DFT (PBEsol) run on tetragonal AlCuPtRu₂ (I4mm, no. 107) finished: near-Fermi-level density of states (DOS, window half-width ≈ 0.2 eV) = 1.025 states/eV per atom
r2SCAN meta-GGA run on cubic ordered Hf₀.₂₅Ti₀.₇₅N (Pm3̄m, no. 221), at the lattice parameters of Ti₃CrN₄ finished: near-Fermi-level density of states (DOS, window half-width ≈ 0.2 eV) = 0.372 states/eV per atom